Calculated properties

cation-codoped polar orthorhombic Hf$_{0.5}$Zr$_{0.5}$O$_{2}$ containing Y (6.25% of cation sites) and P (6.25% of cation sites), fully relaxed Hf$_{14}$Zr$_{14}$Y$_{2}$P$_{2}$O$_{64}$ supercell, one special quasi-random structure; r²SCAN+rVV10; effective CN of P 4.0; mean bond length of phosphorus atoms 1.565 Å; effective CN of O 3.0; mean bond length of oxygen atoms 2.057 Å